Computed values

| Crystal | Space group | Case | Functional | Remark | Result |
|---|---|---|---|---|---|
| monoclinic ZrO2 | P21/c | C on O's site next to Ta on Zr's site, charge -1, on the O site with 4 Zr at 2.15 to 2.27 Å, atom: C with 1 Ta at 1.98 Å and 3 Zr at 2.18 to 2.24 Å, part of the defect | PBEsol ΔSCF on r2SCAN geometries | such values missed their lab check; less sure, as charge may have moved towards the hole | C 1s binding energy minus that of interstitial carbon in charge state +4 -10.57 eV |
| gaseous propionic acid (EtCOOH) | - | C atom (bonded to 3 H and C), isolated molecule | all-electron r2SCAN ΔSCF on r2SCAN+rVV10 geometries | - | C 1s binding energy shift relative to C bonded to 4 H in gas-phase CH$_4$ 0.08 eV |
| hydroxylated hexagonal La$_2$O$_3$(0001) (10.0 OH/nm²) | - | C atom (in C2H3O2; bonded to 3 H and C) of reacted acetic acid (split into C2H3O2 (on La) and H (on O)), coverage 0.83 per nm² | HSE06 ΔSCF on r2SCAN+rVV10 geometries | not checked against measurements; one of several forms of this termination; the surface is metastable, as it has a lower form; other products may be lower; a little less sure, as it converged slowly | C 1s binding energy shift relative to C bonded to 3 H and C in gas-phase AcOH -2.13 eV |
| clean Cu(111) surface | - | C atom (in C4H12N2Ti; bonded to 3 H and N; C-N 1.44 Å; one of 3 alike) of the adsorbed product of the step Ti(NMe2)3* → Ti(NMe2)2* + NMe2* (earlier: Ti(NMe2)4 dissociates at its bond to NMe2), coverage 1.14 per nm² | RPBE ΔSCF on r2SCAN+rVV10 geometries | not checked against measurements; the product may have lower forms | core-level C 1s binding-energy shift (relative to C bonded to 3 H and N in gaseous Ti(NMe2)4, a mean over 8 such atoms, after adding the adsorbate-free surface's work function) -0.39 eV |